Calculations on a surface W atom (bonded to H and 10 W, and to C and Si of the adsorbate; 0.1 Å above the adsorbate-free surface's top heavy atom) beside reacted SiMe3(NHSiMe3) (split into C5H16NSi2 (on W) and CH3 (on W)) on pristine W(110) (coverage 0.88 per nm²) with r²SCAN ΔSCF on r²SCAN+rVV10 geometries (remark: its lab check passed, but had no case like this; other products may be lower) yield a core-level W 4f7/2 binding energy (from the Fermi level, calibrated to one measured line) of 31.21 eV, a core-level W 4f7/2 binding-energy shift (relative to the substrate's own line) of -0.18 eV, an initial-state part of the W 4f7/2 shift (relative to the substrate's own line) of -0.05 eV and a final-state (screening) part of the W 4f7/2 shift (relative to the substrate's own line) of -0.13 eV.